Calculations on a hafnium-on-zirconium substitution (Hf_Zr) in hexagonal ZrSe in P63/mmc (1 in 18) with DFT (PBE) yield a substitution energy E_sub of 0.45 eV.
Calculations on the (001) facet of B20 MnGe (4.8 Å film) with PET-OMat-S (machine-learned potential) yield a surface energy γ of 1.12 J/m^2.
Calculations on tetragonal Al4AsP3O16 in I-4 with DFT (PBE) yield a ΔH_mix relative to AlAsO4 (I-4) and AlPO4 (I-4) of 2.308 meV atom⁻¹.
With DFT (r2SCAN), we obtain for HfVH4 in R-3m a density of electronic states g(E) within roughly 0.4 eV on either side of the Fermi level of 0.317 states/eV per atom, a spin polarization P close to the Fermi level of 25.69 % and a maximum local spin moment of 1.808 μB.
With DFT (PBEsol), we obtain for monoclinic Ge2Sb2Se2Te3 in Cm an average distance between Se and its 5 nearest neighbours of 2.892 Å.
With DFT (PBE), we obtain for a neutral Ag vacancy in ScAg2Al in Fm-3m (32-atom cell) a density of electronic states g(E) within roughly 0.4 eV on either side of the Fermi level of 0.429 states/eV per atom.
With DFT (r2SCAN), we obtain for tetragonal BaFe2PAs in I4mm (remark: doubtful: it includes the strain energy of another functional's geometry) a formation enthalpy of -0.59 eV/atom.
With DFT (PBEsol), we obtain for a neutral Ga vacancy in wurtzite GaN in P63mc (36-atom cell, Ga-rich) an energy of formation of 7.54 eV.